First-principles data

HSE06 with spin-orbit coupling where it matters, averaged at 300 K, over all directions predicts that HgVO₃ [P1̄] (carriers: holes) has a ⟨mh*⟩ (HSE06) of 0.88 m0. HSE06 with spin-orbit coupling where it matters, averaged at 300 K, over all directions gives HfNbWO6(AsO4) [P2] (carriers: holes) a ⟨mh*⟩ (HSE06) of 0.64 m0. HSE06 with spin-orbit coupling where it matters, averaged at 300 K predicts that CaPbSe₂ [R3̄m] has a ⟨mh*⟩ (HSE06) of 0.27 m0. HSE06 with spin-orbit coupling where it matters, averaged at 300 K, over all directions predicts that IrSCl [P6₃mc] has a ⟨mh*⟩ (HSE06) of 1.44 m0. HSE06 with spin-orbit coupling where it matters, averaged at 300 K, over all directions gives AlSi₂P [R3m] a ⟨mh*⟩ (HSE06) of 0.67 m0. HSE06 with spin-orbit coupling where it matters, averaged at 300 K, over all directions gives ZrTeSe₂ [Pnma] (carriers: both) a ⟨mh*⟩ (HSE06) of 0.51 m0. HSE06 with spin-orbit coupling where it matters, averaged at 300 K predicts that Ac₂Ge₂O₇ [Fd3̄m] (carriers: holes) has a ⟨mh*⟩ (HSE06) of 0.99 m0. HSE06 with spin-orbit coupling where it matters, averaged at 300 K gives Zn₄In₂As₃I₅ [Pmm2] (carriers: both) a ⟨mh*⟩ (HSE06) of 0.25 m0.